Simulation summary

formula	system	functional	result
bimolecular gas-phase exchange Ni(CH2CHCH2)2 + Si2H6 → NiH(CH2CHCH2) + CH2CHCH2SiH2SiH3	-	ωB97M-V//ωB97X-D3(BJ)	Eckart tunneling correction factor for the highest transition state at 100 °C 1; Eckart tunneling correction factor for the highest transition state at 200 °C 1; Eckart tunneling correction factor for the highest transition state at 300 °C 1; Eckart tunneling correction factor for the highest transition state at 400 °C 1
the gas-phase ligand exchange ZrCl4 + SiH(CH3)3 → ZrHCl3 + SiCl(CH3)3	-	ωB97M-V//ωB97X-D3(BJ)	Eckart tunneling correction factor for the highest transition state at 100 °C 1; Eckart tunneling correction factor for the highest transition state at 200 °C 1; Eckart tunneling correction factor for the highest transition state at 300 °C 1; Eckart tunneling correction factor for the highest transition state at 400 °C 1
formation of ZrF3 and HF from ZrF4 and a free H atom via gas-phase abstraction	-	ωB97M-V//ωB97X-D3(BJ)	Eckart tunneling correction factor for the highest transition state at 100 °C 1.4; Eckart tunneling correction factor for the highest transition state at 200 °C 1.2; Eckart tunneling correction factor for the highest transition state at 300 °C 1.1; Eckart tunneling correction factor for the highest transition state at 400 °C 1.1
the gas-phase silylation Al(CH3CH(CH3)O)(CH3)2 + SiH4 → Al(CH3CH(CH3)O)(SiH3)(CH3) + CH4	-	ωB97M-V//ωB97X-D3(BJ)	Eckart tunneling correction factor for the highest transition state at 100 °C 5.4; Eckart tunneling correction factor for the highest transition state at 200 °C 2.5; Eckart tunneling correction factor for the highest transition state at 300 °C 1.8; Eckart tunneling correction factor for the highest transition state at 400 °C 1.5
addition channel of the gas-phase MoO2I2 + SiH4 reaction leading to Mo(SiH3O)(OH)I2	-	ωB97M-V//ωB97X-D3(BJ)	κ_Eck at 100 °C for the highest TS along the path on the singlet PES 6.2; κ_Eck at 200 °C for the highest TS along the path on the singlet PES 2.6; κ_Eck at 300 °C for the highest TS along the path on the singlet PES 1.9; κ_Eck at 400 °C for the highest TS along the path on the singlet PES 1.5
the gas-phase insertion SiH2Cl2 + SiF2 → SiH2ClSiClF2	-	ωB97M-V//ωB97X-D3(BJ)	Eckart tunneling correction factor for the highest transition state at 100 °C 1; Eckart tunneling correction factor for the highest transition state at 200 °C 1; Eckart tunneling correction factor for the highest transition state at 300 °C 1; Eckart tunneling correction factor for the highest transition state at 400 °C 1
gas-phase abstraction Ru(chd)(CO)3 + NH2 → Ru(cyclo[CH2CHCHCHCHCH])(CO)3 + NH3	chd: 1,3-cyclohexadiene	ωB97M-V//ωB97X-D3(BJ)	Eckart tunneling correction factor for the highest transition state at 100 °C 3.4; Eckart tunneling correction factor for the highest transition state at 200 °C 2.2; Eckart tunneling correction factor for the highest transition state at 300 °C 1.7; Eckart tunneling correction factor for the highest transition state at 400 °C 1.5
gas-phase ligand exchange Cu(acac)2 + AlH(CH3)2 → CuH(acac) + Al(acac)(CH3)2	acac: acetylacetonate	ωB97M-V//ωB97X-D3(BJ)	Eckart tunneling correction factor for the highest transition state at 100 °C 1; Eckart tunneling correction factor for the highest transition state at 200 °C 1; Eckart tunneling correction factor for the highest transition state at 300 °C 1; Eckart tunneling correction factor for the highest transition state at 400 °C 1
gas-phase abstraction Ir(MeCp)(cod) + OH → Ir(cyclo[CH2CH2CHCHCH2CHCHCH])(MeCp) + H2O	cod: 1,5-cyclooctadiene	ωB97M-V//ωB97X-D3(BJ)	Eckart tunneling correction factor for the highest transition state at 100 °C 1; Eckart tunneling correction factor for the highest transition state at 200 °C 1; Eckart tunneling correction factor for the highest transition state at 300 °C 1; Eckart tunneling correction factor for the highest transition state at 400 °C 1
insertion GeH4(g) + GeH2(g) → GeH3GeH3(g)	-	ωB97M-V//ωB97X-D3(BJ)	Eckart tunneling correction factor for the highest transition state at 100 °C 1; Eckart tunneling correction factor for the highest transition state at 200 °C 1; Eckart tunneling correction factor for the highest transition state at 300 °C 1; Eckart tunneling correction factor for the highest transition state at 400 °C 1
the gas-phase oxidative addition Ir(acac) + SiH2Cl2 → Ir(SiH2Cl)(acac)Cl	acac: acetylacetonate	ωB97M-V//ωB97X-D3(BJ)	Eckart tunneling correction factor for the highest transition state at 100 °C 1; Eckart tunneling correction factor for the highest transition state at 200 °C 1; Eckart tunneling correction factor for the highest transition state at 300 °C 1; Eckart tunneling correction factor for the highest transition state at 400 °C 1
bimolecular gas-phase exchange BCl3 + Zn(C2H5)2 → BCl2CH2CH3 + Zn(C2H5)Cl	-	ωB97M-V//ωB97X-D3(BJ)	Eckart tunneling correction factor for the highest transition state at 100 °C 1.1; Eckart tunneling correction factor for the highest transition state at 200 °C 1; Eckart tunneling correction factor for the highest transition state at 300 °C 1; Eckart tunneling correction factor for the highest transition state at 400 °C 1
gas-phase abstraction Pt(CH3)2(cod) + H → Pt(cyclo[CH2CH2CHCHCH2CHCHCH])(CH3)2 + H2	cod: 1,5-cyclooctadiene	ωB97M-V//ωB97X-D3(BJ)	Eckart tunneling correction factor for the highest transition state at 100 °C 3.4; Eckart tunneling correction factor for the highest transition state at 200 °C 2.2; Eckart tunneling correction factor for the highest transition state at 300 °C 1.7; Eckart tunneling correction factor for the highest transition state at 400 °C 1.5
gas-phase reaction CoCp(CO) + SiF(OH)(OSiH3)2 → CoH(OSiF(OSiH3)2)Cp(CO)	second reactant: a molecular model of a silanol beside a fluoride; surface modeled: silica	ωB97M-V//ωB97X-D3(BJ)	κ_Eck at 100 °C for the highest TS along the path on the singlet PES 3.1; κ_Eck at 200 °C for the highest TS along the path on the singlet PES 2; κ_Eck at 300 °C for the highest TS along the path on the singlet PES 1.6; κ_Eck at 400 °C for the highest TS along the path on the singlet PES 1.4
formation of Ru(N(CH3)2)Cl3 and SiH3Cl from RuCl4 and SiH3N(CH3)2 by gas-phase ligand exchange	-	ωB97M-V//ωB97X-D3(BJ) (ωB97X-V for some structures)	Eckart tunneling correction factor for the highest transition state at 100 °C 1; Eckart tunneling correction factor for the highest transition state at 200 °C 1; Eckart tunneling correction factor for the highest transition state at 300 °C 1; Eckart tunneling correction factor for the highest transition state at 400 °C 1
bimolecular gas-phase exchange SiH3N(CH3)2 + SiCl4 → SiH2ClN(CH3)2 + SiHCl3	-	ωB97M-V//ωB97X-D3(BJ)	Eckart tunneling correction factor for the highest transition state at 100 °C 1; Eckart tunneling correction factor for the highest transition state at 200 °C 1; Eckart tunneling correction factor for the highest transition state at 300 °C 1; Eckart tunneling correction factor for the highest transition state at 400 °C 1